Calculated properties

Q: What does SevenNet-l3i5 (machine-learned potential) give for In₃SbBi₂ [P3m1, trigonal]?
A: The shear modulus (Hill average) is 10.56 GPa, the Young's modulus (Hill average) is 29.15 GPa, the elastic constant C11 is 55.33 GPa, the elastic constant C12 is 33.30 GPa, the elastic constant C13 is 31.88 GPa and the elastic constant C33 is 60.20 GPa.

Task: estimate the MACE-MPA-0 (machine-learned potential) result for GaPO₄ [C222₁, orthorhombic].
Answer: shear modulus (Hill average) 24.16 GPa, Young's modulus (Hill average) 47.93 GPa, Poisson's ratio (Hill average) -0.008, longitudinal speed of sound in a polycrystal 4.044 km/s, transverse speed of sound in a polycrystal 2.871 km/s and elastic Debye temperature 371.1 K